Calculated properties

vdW-DF-cx gives a two-dimensional crystal of MgS$_{2}$C$_{2}$O$_{6}$F$_{6}$ (R$\bar{3}$, no. 148) (2-layer-thick film) an electron affinity (EA) of 1.32 eV.

r2SCAN predicts that the (100) surface plane of ordered CdSn$_{0.5}$Ge$_{0.5}$As$_{2}$ (I$\bar{4}$2m, no. 121) (film 11.8 angstroms in thickness) has an electron affinity (EA) of 4.67 eV.

r2SCAN predicts that a two-dimensional crystal of GaHgTeI (remark: doubtful) has an electron affinity (EA) of 3.80 eV.

PBEsol predicts that the (11$\bar{2}$0) surface plane of Zn$_{3}$S$_{2}$Te (P3m1, no. 156) (film 5.9 angstroms in thickness) has an electron affinity (EA) of 3.72 eV.

PBEsol predicts that the (010) surface plane of HgAg$_{2}$GeSSe$_{3}$ (Cm, no. 8) (film 4.1 angstroms in thickness) has an electron affinity (EA) of 4.03 eV.

PBEsol predicts that the (11-20) surface of CaHSBr (P63mc) (6.5 Å film) has an electron affinity (EA) of 2.08 eV.

vdW-DF-cx predicts that a (100) film of Pb2SnS3 (about 8 Å thick ({110} on the underlying cubic axes), with Hg for the outermost Pb) has an electron affinity (EA) of 4.52 eV.

sX-LDA predicts that the (10$\bar{1}$0) surface plane of MgCsI$_{3}$ (P6$_{3}$/mmc, no. 194) (film 14.1 angstroms in thickness) has an electron affinity (EA) of 2.12 eV.

TASK gives the (0001) surface plane of In$_{2}$Te$_{3}$ (R$\bar{3}$c, no. 167) (film 10.0 angstroms in thickness) an electron affinity (EA) of 5.01 eV.

HSE12 gives the (010) surface plane of TiV$_{2}$O$_{5}$ (Cmcm, no. 63) (film 9.6 angstroms in thickness) an electron affinity (EA) of 3.38 eV.

r2SCAN predicts that the (11$\bar{2}$0) surface plane of In$_{2}$ScN$_{3}$ (P3m1, no. 156) (film 5.2 angstroms in thickness) has an electron affinity (EA) of 3.74 eV.

PBEsol predicts that a two-dimensional crystal of W$_{2}$Ta$_{2}$O$_{11}$ (R$\bar{3}$m, no. 166) (1-layer) has an electron affinity (EA) of 5.92 eV.

r2SCAN gives the (11$\bar{2}$0) surface plane of Sr$_{3}$SSe$_{2}$ (P$\bar{3}$m1, no. 164) (film 10.8 angstroms in thickness) an electron affinity (EA) of 1.97 eV.

HSE12s+SOC predicts that the (100) surface plane of ordered In$_{0.8}$Ga$_{0.2}$P$_{0.8}$Sb$_{0.2}$ (Imm2, no. 44) (film 8.4 angstroms in thickness) has an electron affinity (EA) of 3.78 eV.

HSE06 predicts that the (100) surface plane of ordered PbS$_{0.8}$Te$_{0.2}$ (Immm, no. 71) (film 8.5 angstroms in thickness) has an electron affinity (EA) of 3.26 eV.

TASK predicts that a (010) film of Cd2HgTe3 (about 14 Å thick ({110} on the underlying cubic axes), with S for the outermost Te) has an electron affinity (EA) of 3.93 eV.

vdW-DF3-opt2 predicts that a sheet of LiZnCl3 (Cmc21) (2 layers) has an electron affinity (EA) of 3.55 eV.

r2SCAN predicts that the (010) surface plane of ordered Mg$_{0.2}$Cd$_{0.4}$Hg$_{0.4}$Te (Imm2, no. 44) (film 6.9 angstroms in thickness) has an electron affinity (EA) of 3.89 eV.

r²SCAN+SOC predicts that the (100) surface plane of AuSrP (Immm, no. 71) (film 4.3 angstroms in thickness) has an electron affinity (EA) of 3.07 eV.

HSE06 predicts that the (100) surface plane of ordered Rb$_{0.5}$K$_{0.5}$BiO$_{2}$ (C2, no. 5) (film 6.5 angstroms in thickness) has an electron affinity (EA) of 1.86 eV.

LDA predicts that the (110) surface plane of Ga$_{2}$GeTe (I$\bar{4}$2d, no. 122) (film 4.2 angstroms in thickness) has an electron affinity (EA) of 4.15 eV.

GAM gives the (100) surface plane of Tl$_{2}$CaBr$_{4}$ (C2/m, no. 12) (film 12.2 angstroms in thickness) an electron affinity (EA) of 2.72 eV.

HSEsol predicts that the (11$\bar{2}$0) surface plane of MnSc$_{2}$MgO$_{6}$ (R$\bar{3}$, no. 148) (film 5.3 angstroms in thickness) has an electron affinity (EA) of 4.38 eV.

HSE06 predicts that the (001) surface of CuZn2P2O8 (P-1) (6.1 Å film) has an electron affinity (EA) of 5.04 eV.

PBEsol gives the (100) surface of Ga3Al2Sb5 (C2) (4.8 Å film) an electron affinity (EA) of 4.39 eV.

r²SCAN+D3(BJ)-ATM gives the (11$\bar{2}$0) surface plane of BeSrSbH (P3m1, no. 156) (film 16.8 angstroms in thickness) an electron affinity (EA) of 2.99 eV.

HSE06 gives the (010) surface plane of La$_{2}$LiO$_{3}$H (Immm, no. 71) (film 5.6 angstroms in thickness) an electron affinity (EA) of 1.47 eV.

HISS predicts that a two-dimensional crystal of W$_{2}$HfO$_{8}$ (P$\bar{3}$m1, no. 164) (2-layer-thick film) has an electron affinity (EA) of 4.81 eV.

rev-vdW-DF2 predicts that a sheet of WMoS4 (Cm) (1 layer) has an electron affinity (EA) of 4.28 eV.

r²SCAN+D3(BJ)-ATM gives a two-dimensional crystal of InSbSe$_{3}$ (P3m1, no. 156) (2-layer-thick film) (remark: doubtful) an electron affinity (EA) of 4.36 eV.

HLE16 gives the (100) surface plane of ordered InP$_{0.8}$As$_{0.2}$ (I$\bar{4}$, no. 82) (film 14.0 angstroms in thickness) an electron affinity (EA) of 4.23 eV.

HISS predicts that S substituting for Se in a sheet of Si2Se (1 in 16) has an electron affinity (EA) of 4.51 eV.